Computed values

low-density amorphous InGaZnO<sub>4</sub> (4.75 g/cm³), Zn atom (bonded to 3 O and 1 H; to 3 O without the defect; 1.73 Å from the defect) at interstitial H (charge -1; as H on metal; nearest metals Ga at 1.7 Å, Zn at 1.7 Å, Zn at 3.4 Å, In at 3.6 Å and Zn at 3.6 Å)
functional: r2SCAN
remark: not checked against measurements; a learned potential made the glass; usually not the lowest form at this charge; without the cell's charged background, about 0.2 eV higher per unit of positive charge; with the core hole its sign may differ
initial-state Zn 1s binding-energy shift (relative to its element's mean in the defect-free film): -0.04 eV
initial-state Zn 1s binding-energy shift (relative to the same atom without the defect): -0.85 eV